{"formula": "orthorhombic La₃ZnO₆", "sg": "Cmc2₁", "xc": "r2SCAN", "nearest-neighbour Zn–O distance [angstrom]": 1.90, "nearest-neighbour La–O distance [angstrom]": 2.36}
{"formula": "hexagonal YAu₂In", "sg": "P6₃/mmc", "xc": "r2SCAN", "reflection dip wavelength λ_dip [nm]": 440, "reflectivity at the dip wavelength [%]": 44}
{"formula": "monoclinic CaLa₈Ru₄", "sg": "C2/m", "xc": "r2SCAN", "density of states at the Fermi level [per eV per atom]": 0.74}
{"formula": "tetragonal Rb₃BeH₅", "sg": "I4/mcm", "xc": "r²SCAN + SOC", "spin-splitting energy ΔE (VB) [meV]": 0.00, "k-linear spin-splitting coefficient of the valence band [eV Å]": 0.00, "conduction-band spin splitting [meV]": 0.00, "conduction-band spin-splitting constant α [eV Å]": 0.00}
{"formula": "YRh6P4", "sg": "P-6", "xc": "r2SCAN", "⟨q_Bader⟩(Y) [e]": 1.80, "⟨q_Bader⟩(Rh) [e]": -0.17, "⟨q_Bader⟩(P) [e]": -0.20}
{"formula": "monoclinic LaPtAu", "sg": "C2/m", "xc": "r2SCAN", "⟨q_Bader⟩(La) [e]": 1.65, "⟨q_Bader⟩(Pt) [e]": -0.99, "⟨q_Bader⟩(Au) [e]": -0.66}
{"formula": "monoclinic C₈H₁₀N₆O₅", "sg": "P2₁", "xc": "HSE06", "calculated E_g (direct) [eV]": 3.43, "calculated band gap including spin-orbit coupling [eV]": 3.43}
{"formula": "Ba3Mg2Sb4", "sg": "C2/m", "xc": "r²SCAN+rVV10", "average QTAIM atomic volume of Ba [Å³]": 29.8, "average QTAIM atomic volume of Mg [Å³]": 8.2, "average QTAIM atomic volume of Sb [Å³]": 52.6}